compound  case  functional  remark  result
OH-terminated amorphous SiO2 (4.1 OH nm⁻²)  band of the umbrella of CH3 bonded to N (4 modes per cell) at the reacting site after the step O-H* + SiMe2(NMe2)2 → O-SiMe(NMe2)2* + CH4, A_cell = 1.5 nm²  r²SCAN+rVV10  such values missed their lab check in r2SCAN+rVV10; one small patch, and a learned potential made the glass; the product may have lower forms  harmonic vibrational frequency of the band's lowest mode 1425 cm⁻¹; ν̃_harm of the band's highest-wavenumber component 1466 cm⁻¹
(2×1)-reconstructed Si0.5Ge0.5(100) surface with each dimer atom capped by a single H  band of the bend of GeH bonded to three Si (2 modes per cell) at the reacting site after the step Si-H* + MoO2Cl2 → Si-MoO2Cl* + HCl, A_cell = 1.2 nm²  r²SCAN+rVV10  one random arrangement of the alloy; the product may have lower forms  harmonic vibrational frequency of the band's lowest mode 560 cm⁻¹; ν̃_harm of the band's highest-wavenumber component 569 cm⁻¹
bare buckled-dimer Si(100)-p(2×2) surface  band of the antisymmetric deformation of CH3 bonded to C (mixed with the antisymmetric deformation of CH3 bonded to N; scissor of CH2 bonded to C and N; 8 modes per cell) at the reacting site after the step Hf(NEtMe)4 → Hf(NEtMe)3* + NEtMe*, A_cell = 1.2 nm²  r²SCAN+rVV10  the product may have lower forms  harmonic vibrational frequency of the band's lowest mode 1446 cm⁻¹; ν̃_harm of the band's highest-wavenumber component 1494 cm⁻¹
hydroxyl-terminated α-Al2O3(0001) (15.3 μ-OH/nm²)  band of the O-H stretch of OH bonded to two Al (5 modes per cell) at the reacting site after the step O-H* + HfI4 → O-HfI3* + HI, A_cell = 1.4 nm²  r²SCAN+rVV10  such values missed their lab check in r2SCAN+rVV10; the product may have lower forms  harmonic vibrational frequency of the band's lowest mode 3741 cm⁻¹; ν̃_harm of the band's highest-wavenumber component 3799 cm⁻¹; harmonic infrared absorption frequency for surface-normal polarisation 3767 cm⁻¹; harmonic IR band position for light polarized parallel to the surface 3754 cm⁻¹
Ge(100)-(2×1), with one OH and one H on each dimer, and every OH on the same side of the row  band of the symmetric C-H stretch of CH3 bonded to N (6 modes per cell) at the reacting site after the step O-H* + Hf(NMe2)4 → O-Hf(NMe2)3* + HNMe2, 1.3 nm² cell  r²SCAN+rVV10  the product may have lower forms  harmonic vibrational frequency of the band's lowest mode 2921 cm⁻¹; ν̃_harm of the band's highest-wavenumber component 2940 cm⁻¹; harmonic infrared absorption frequency for surface-normal polarisation 2937 cm⁻¹; harmonic IR band position for light polarized parallel to the surface 2929 cm⁻¹
β-Si3N4(0001) with 6.0 NH2 and 6.0 NH per nm²  band of the symmetric N-H stretch of weakly hydrogen-bonded NH2 bonded to Si (9 modes per cell), 1.5 nm² cell  r²SCAN+rVV10  such values missed their lab check in r2SCAN+rVV10  harmonic vibrational frequency of the band's lowest mode 3495 cm⁻¹; ν̃_harm of the band's highest-wavenumber component 3500 cm⁻¹
AlN(10-10) surface with each top-layer Al capped by one NH2 and each top-layer N by one H  band of the symmetric C-H stretch of CH3 bonded to C (3 modes per cell) at the reacting site after the step N-H* + Hf(NEtMe)4 → N-Hf(NEtMe)3* + HNEtMe, A_cell = 0.9 nm²  r²SCAN+rVV10  noisy force constants; the product may have lower forms  harmonic vibrational frequency of the band's lowest mode 3009 cm⁻¹; ν̃_harm of the band's highest-wavenumber component 3019 cm⁻¹
OH-terminated amorphous Ta2O5 (4.7 OH nm⁻²)  band of the bend of OH bonded to Ta (the 2nd highest in wavenumber of 3 such; 2 modes per cell), A_cell = 1.3 nm²  r²SCAN+rVV10  such values missed their lab check in r2SCAN+rVV10; one small patch, and a learned potential made the glass  harmonic vibrational frequency of the band's lowest mode 606 cm⁻¹; ν̃_harm of the band's highest-wavenumber component 620 cm⁻¹; harmonic infrared absorption frequency for surface-normal polarisation 607 cm⁻¹; harmonic IR band position for light polarized parallel to the surface 616 cm⁻¹
GaN(10-10) surface with each top-layer Ga capped by one NH2 and each top-layer N by one H  band of the bend of NH bonded to three Ga (12 modes per cell), A_cell = 1.0 nm²  r²SCAN+rVV10  -  harmonic vibrational frequency of the band's lowest mode 981 cm⁻¹; ν̃_harm of the band's highest-wavenumber component 1060 cm⁻¹